When ZrGa2 in P6/mmm is calculated with LDA (remark: without LO-TO splitting), the top zone-centre optical mode is 308 cm^-1.
When SrMgZn2Si2 in P-3m1 is calculated with BEEF-vdW, the density of states within about 0.2 eV of the Fermi energy is 0.174 states/eV per atom.
When NaAgAl2S4 in I-4 (biaxial ε∥ = -2%, (001) plane) is calculated with HISS, the calculated electronic band gap is 4.28 eV.
When Hf2TiS2Se4 in C2/m is calculated with r2SCAN+rVV10, the calculated electronic band gap is 0.37 eV.
We ran HSE on ordered Sn0.375Ge0.625 in R3m and found that its calculated electronic band gap is 0.00 eV.
We ran optB88-vdW on Ga2SSe2 in Cm (remark: doubtful: it includes the strain energy of another functional's geometry) and found that its formation energy is -0.64 eV per atom.
We ran r²SCAN on CaZn2 in Fd-3m and found that its mean atomic volume is 19.6 Å^3/atom.
We ran EAM (force field) on Au3Cu5 in Cmmm (pressure: 9 GPa) and found that its mean atomic volume is 12.9 Å^3/atom.
When SrLaPt2Ga2 in P-3m1 is calculated with MACE-MPA-0 (machine-learned potential), the mean atomic volume is 23.9 Å^3/atom.
When GaAl4Sb2N3 in C2 is calculated with PET-OMAD-S (machine-learned potential) (remark: without LO-TO splitting), the top zone-centre optical mode is 735 cm^-1.
We ran HSE on Au3NbSe2STe in Cm and found that its calculated electronic band gap is 1.34 eV.
We ran HSE on V3InC2 in P63/mmc and found that its mean atomic volume is 11.5 Å^3/atom.
We ran GGA-PBEsol on PbCd4Se5 in I-4 and found that its C33 is 57.47 GPa, its C44 is 9.61 GPa, its polycrystalline Poisson's ratio ν (Hill average) is 0.416, its polycrystalline longitudinal elastic wave velocity vl is 3.170 km/s, its polycrystalline shear wave velocity is 1.203 km/s and its ΘD (elastic) is 130.7 K.
When Li2RaGeSe4 in I-42m (biaxial ε∥ = +0.8%, (001) plane) is calculated with LDA+SOC, the calculated electronic band gap is 1.38 eV.
We ran HSE on AuAgCu in I4mm and found that its mean atomic volume is 15.8 Å^3/atom.
We ran OFR2 on CuAlSn2O6 in R3 (pressure: 16 GPa) and found that its density of states within about 0.2 eV of the Fermi energy is 0.633 states/eV per atom.